Simulation summary

- amorphous oxide with a metal composition of In:Ga:Zn = 2:2:1, Ga atom (neighbours O at 1.88, 1.89, 1.95, 2.01 and 2.08 Å; nearest metal Zn at 2.80 Å), sample 6, generated by quenching, no defect introduced: HSE06 ΔSCF on r2SCAN geometries (remark: not checked against measurements; a learned potential made the glass) E$_{B}$(Ga 2p) − ⟨E$_{B}$(Ga 2p, defect-free film)⟩ -0.11 eV
- Al in Fm$\bar{3}$m, oxygen atoms inserted at random interstitial positions, c = 12.0/100 per lattice site: r2SCAN on PBEsol geometries g(E$_{F}$), electronic density of states per atom at the Fermi level 0.33 states/(eV atom)
- As-doped Si (Fd-3m, 3.9×10²⁰ cm⁻³, 0.781 at.% substitutional As), periodic dopants in charge state q = 0, undoped lattice parameters from r2SCAN, w/o SOC: HSE06 on r2SCAN geometries (remark: not checked against measurements) Fermi level position above the CBM (pristine host, same electron density, compensating jellium) 0.167 eV
- the gas-phase protolysis WH2Cp2 + CH3OH → WH2(CH3O)Cp + CpH: transition-state theory with Eckart tunneling on ωB97M-V//ωB97X-D3(BJ) (remark: this method missed its lab check on rates; part of the path wasn't followed, so the barrier may be higher) log10 k$_{HPL}$ at 100 °C (k in cm³/molecule/s) -35.9, log10 k$_{HPL}$ at 200 °C (k in cm³/molecule/s) -31.4, log10 k$_{HPL}$ at 300 °C (k in cm³/molecule/s) -28.5, log10 k$_{HPL}$ at 400 °C (k in cm³/molecule/s) -26.4
- S substituting for Al at the coincidence interface of IrAl(110) with Ta-terminated WC-type TaN(0001), Γ = 1/1.14 atoms/nm², 9:16 interface supercell, twisted by 5.9°, TaN lattice strained -0.4% and -4.2%: PBEsol (remark: not checked against measurements; an idealized interface, with no sites tried inside the TaN) minimum segregation energy over all sites, relative to a substitutional site in bulk IrAl (negative if bound) -1.99 eV
- SiCl2 adsorbed on bare C54-TiSi2(001), coverage 0.64 per nm², intact: r2SCAN+rVV10 (remark: the thin slab distorts; the surface is metastable, as it has a lower form; at best metastable, as a reacted form is lower in r2SCAN+rVV10) E$_{def}$,surf 0.44 eV, deformation energy of the adsorbate 0.14 eV, interaction energy of adsorbate and substrate frozen in their adsorbed geometries -3.73 eV, ΔE$_{c}$,nl on adsorption (nonlocal dispersion term) -0.34 eV, zero-point vibrational energy difference upon adsorption 0.04 eV, maximum harmonic frequency of the adsorbate 514 cm-1
- cubic GaP, gallium self-interstitial (Ga$_{\mathrm{i}}$), charge +2, spin 1/2, about Td symmetry, nucleus: P with 5 Ga at 2.41 to 2.46 Å, 2.41 Å from the atom with the most spin, mean of 4 alike: r2SCAN on HSE06 geometries net unpaired spin inside the atomic Voronoi polyhedron 0.036 electrons
- bilayer SnS$_{2}$ (antiparallel, AbC AcB stacking), anion sites in capitals, lowest plane first, at a biaxial strain of +2%: rev-vdW-DF2 with spin-orbit coupling (remark: not checked against measurements) valence band maximum with respect to the top-side vacuum level, at 0.43 of the Γ→K distance -6.900 eV, VBM weight on layer 1 from the bottom 50 %, VBM weight on layer 2 from the bottom 50 %, CBM at M vs. vacuum (top surface) -5.626 eV, layer-projected weight of the conduction band minimum (CBM) on layer 1 from the bottom 33 %, layer-projected weight of the conduction band minimum (CBM) on layer 2 from the bottom 67 %
- Si2N2O in Cmc21, vacancy of Si, net spin 1 μB at charge -3 and 0 μB at charge -4: r2SCAN (remark: an unsure charge correction) ΔQ in the one-dimensional configuration coordinate diagram (-3/-4) 1.56 amu^½ Å, peak atomic displacement for the -3/-4 charge-state pair 0.22 angstrom
- HfO$_{2}$ (polar orthorhombic Pca2₁) doped with Sc on 6.25% of the cation sublattice and charge-balanced by vacancies on 1.56% of O sites, Hf$_{30}$Sc$_{2}$O$_{63}$ SQS (one configuration), (001) film, in-plane strain +1% biaxial, single domain, long axis labelled 1, polarization axis labelled 3 with its sense taken from the fluorite parent: LDA (remark: not checked against measurements) elastic stiffness C$_{11}$ 377 GPa, elastic stiffness C$_{22}$ 396 GPa, elastic stiffness C$_{33}$ 383 GPa, elastic stiffness C$_{23}$ 129 GPa, elastic stiffness C$_{13}$ 119 GPa, elastic stiffness C$_{12}$ 142 GPa
- gaseous SeMeCl, name: chloro(methyl)selenium: ωB97M-V//ωB97X-D3(BJ) (remark: not checked against measurements) IE_v 8.85 eV, AIE 8.76 eV, adiabatic EA 1.43 eV, VDE (anion) 2.94 eV
- a-SiO$_{2}$ slab with 4.1 surface OH per nm², reaction [C4H7O2]* + HfCp(NMe2)3 → NMe2* + [C4H7O2]Hf(C5H5)(NMe2)2 (HfCp(NMe2)3 = (cyclopentadienyl)tris(dimethylamido)hafnium) at a full inhibitor layer of butanoic acid (bound by nPrCOOH + OH* → C4H7O2* + H2O; 3.4 per nm²), less one molecule per cell,, simulation cell cross-section 1.45 nm²: HSE06-D3(BJ)//r2SCAN+rVV10 (remark: not checked against measurements; a higher saddle may lie on the way; an unconfirmed saddle; one patch of a glass that a learned potential made; the slab has a lower form) apparent barrier (transition state vs. separated reactants) 0.61 eV, activation energy E$_{a}$ referenced to the adsorbed state 1.82 eV
- indium gallium zinc oxide (InGaZnO$_{4}$) in P2/m, osmium at the gallium position (OsGa), Ga and Zn ordered in rows, charge +3, spin 1, about Cs symmetry, nucleus: Os with 5 O at 1.76 to 2.06 Å, part of the defect and with the most spin: PBEsol on HSE06 geometries (remark: transition-metal guests' couplings missed their lab check; the orbital term is left out, and may be large; the isotropic part lacks core polarization) b(¹⁸⁹Os) (with A∥ = a + 2b) 34.4 MHz
- a 2-atom Ni cluster on bare monoclinic HfO2(-111), lowest form found, unreacted with the surface: HSE06+D3(BJ)//r2SCAN+rVV10 (remark: the same calculation in r2SCAN+rVV10 missed its lab check; the program warned about an electronic state) binding energy per atom relative to free atoms (positive = bound) 2.42 eV
- the gas-phase ligand exchange In(CH3)3 + BCl3 → In(CH3)2Cl + BCl2CH3: CCSD(T)//ωB97X-D3(BJ) (remark: not checked against measurements; its basis overbinds saddles with such heavy atoms, so the barrier is probably too low) enthalpy barrier at 298 K with respect to the free reactants on the singlet potential energy surface 11.9 kJ mol⁻¹
- F_Se point defect in suspended monolayer GaSe: rev-vdW-DF2 (remark: a lower bound, as the guest's own compounds aren't counted; not checked against measurements) formation energy at q = 0 under gallium-rich conditions with F$_{2}$ gas as the fluorine source -2.10 eV, formation energy at q = 0 under selenium-rich conditions with F$_{2}$ gas as the fluorine source -1.04 eV